First-principles data

With SCAN+rVV10, we obtain for a CuGe3As4(110) slab (Pmn21) (10.4 Å thick film) an ionization energy of 4.83 eV.

With r2SCAN, we obtain for a (101) slab of Ni-Au-In compound NiAuIn4 (P4/mmm) (11.0 Å thick film) an electronic DOS in a window of about ±0.2 eV centered on the Fermi energy of 0.541 states/eV per atom.

Calculations on Ba6GaSb2 (barium gallium antimonide) (P-62m) with PBEsol yield a computed VBM–CBM gap of 0.00 eV.

Calculations on a (010) slab of Sc2Zr2O7 (scandium zirconium oxide) (C2/m) (8.9 Å thick film) with PBEsol yield a conduction band minimum below the vacuum level of 2.96 eV.

With HSE06, we obtain for an orthorhombic PbCl2(100) slab (7.7 Å thick film) an E_surf of 0.10 J/m^2.

With PET-OMat-S (machine-learned potential), we obtain for KFeAgF6 (C2) a modulus of rigidity (Hill average) of 14.34 GPa, a Young's modulus E in the Hill approximation of 36.81 GPa, a VRH Poisson's ratio of 0.284, a polycrystalline P-wave velocity of 3.772 km/s, an aggregate shear-wave velocity VS of 2.073 km/s and a Debye temperature derived from elastic moduli of 264.9 K.

With PBEsol, we obtain for Hf2Cu2Ga (P4/mbm) a volume per atom of 16.1 Å³ per atom.

With PBEsol, we obtain for a film with its surfaces parallel to the (100) planes of Zn2Ge3O8 (film thickness ~10 Å, plane indexed on the ordered lattice, Cd replacing the outermost Zn atoms) a conduction band minimum below the vacuum level of 3.10 eV.

Calculations on a film with its surfaces parallel to the (110) planes of Mo-Cr compound MoCr (~10 Å thick, outermost Cr replaced by W) with PBEsol yield an electronic DOS in a window of about ±0.2 eV centered on the Fermi energy of 0.903 states/eV per atom.

With PBEsol, we obtain for Sr3Zn3CdIn2Ga6 (C2) (remark: doubtful) a ΔE_mix vs. Imm2 SrZnInGa2 and Imm2 SrZnCdGa2 of -0.068 meV atom⁻¹.

With HSE06, we obtain for a film with its surfaces parallel to the (110) planes of Ta-Au-Ag compound TaAuAg (thickness: approx. 8 Å) a computed VBM–CBM gap of 0.00 eV.

Calculations on a (110) slab of W-Ir-Pt compound W2IrPt (P4/mmm) (9.6 Å thick film) with HSE12s (remark: doubtful) yield an electronic DOS in a window of about ±0.2 eV centered on the Fermi energy of 0.594 states/eV per atom.

With PBEsol, we obtain for Na2AlBS4 (C2) a strong optical absorption onset E_onset at 10 μm⁻¹ of 4.216 eV, a spectral reflectance at 589 nm of 17.18 %, a refractive index at a wavelength of 589 nm of 2.416, a k (589 nm) of 0.000, a refractive index at a wavelength of 193 nm of 2.467 and a k (193 nm) of 2.067.

With r2SCAN, we obtain for Al4Ga3B3P8As2 (Cm) a volume per atom of 18.0 Å³ per atom.

With MACE-MPA-0 (machine-learned potential), we obtain for Mg2La3In (P4/mmm) (remark: without LO-TO splitting) an ω_max(Γ) of 195 cm^-1.

Calculations on ordered Cd0.375Zn0.625Se (Pmm2) with RS-DDH yield a computed maximum bandgap in the neighbourhood of the Fermi energy of 1.959 eV and a computed gap between the highest occupied and lowest unoccupied levels of 1.959 eV.

Calculations on N substituting for O (site 5 of 6) in Cd3InGaO6 (R3m) (16.7% N) with TPSS yield a cell spin magnetic moment of 1 Bohr magnetons.

With r2SCAN, we obtain for a neutral Cd vacancy (site 7 of 7) in Cd7Se5Te2 (R3m) (42-atom cell, from the pure elements) a defect formation enthalpy ΔHf of 3.45 eV.

Calculations on a (111) slab of Au-Ag-In compound AuAg3In8 (Pm-3m) (7.6 Å thick film) with PBEsol (remark: doubtful) yield an electronic DOS in a window of about ±0.2 eV centered on the Fermi energy of 0.290 states/eV per atom.

Calculations on a (110) slab of ZnHfN2 (zinc hafnium nitride) (I-42d) (6.6 Å thick film) with EV93 yield a conduction band minimum below the vacuum level of 2.41 eV.

Calculations on Sr_Ba in Ba-Pt-Au compound Ba6Pt2Au (P-31m) (1-in-18 replacement) with BEEF-vdW yield an electronic DOS in a window of about ±0.4 eV centered on the Fermi energy of 0.722 states/eV per atom.

With AM05, we obtain for Ba_K in ordered K0.5Na0.5SrCl3 (R3) (1-in-4 replacement) a ΔE_sub of 1.08 eV.

With r2SCAN, we obtain for a (100) slab of Mn-Ag-Zn compound MnAgZn (P4/nmm) (6.9 Å thick film) a magnetization M of 0.95 μB per atom.

With PBEsol+DMFT, we obtain for Ni3O4 (nickel oxide) (Cmmm) (remark: not the ground state) a largest paramagnetic-state d-shell local moment at long times of 1.827 Bohr magnetons and a largest instantaneous d-shell magnetic moment of 1.879 Bohr magnetons.

With HSE06, we obtain for a film with its surfaces parallel to the (0001) planes of AsTe2 (~11 Å thick, outermost Te replaced by S) (remark: doubtful) an E_vac − EF of 5.64 eV.

Calculations on AlSeCl (P3m1) with rev-vdW-DF2 yield a C44 of 5.46 GPa and a VRH Poisson's ratio of 0.266.

Calculations on an ultrathin sheet of La2GeI2 (R-3m) (3 ML) with rVV10 yield a computed Eg^dir of 0.381 eV.

Calculations on the Pt-Pd compound Pt4Pd3 (Immm) with v2-sregTM yield an electronic DOS in a window of about ±0.2 eV centered on the Fermi energy of 1.907 states/eV per atom.

Calculations on a film with its surfaces parallel to the (10-10) planes of Li3YAs2 (lithium yttrium arsenide) (film thickness ~11 Å, plane indexed on the ordered lattice, Na replacing the outermost Li atoms) with PBEsol yield a conduction band minimum below the vacuum level of 2.93 eV.

With r²SCAN+D3(BJ)-ATM, we obtain for the (100) surface of In4AlP3Sb2 (I-4m2) (4.3 Å film) an E_surf of 0.60 J/m^2.

Calculations on an ultrathin sheet of WSnS4 (tungsten tin sulfide) with r2SCAN (remark: doubtful) yield an electronic DOS in a window of about ±0.4 eV centered on the Fermi energy of 0.355 states/eV per atom.

Calculations on neutral Vac_Ni (site 2 of 2) in RuNi3Si8 (ruthenium nickel silicide) (Fmmm) (24 atoms per supercell) with r2SCAN yield an average outward relaxation of the first-neighbor shell around the defect of -0.071 Å and a maximum host-atom displacement of 0.123 Å.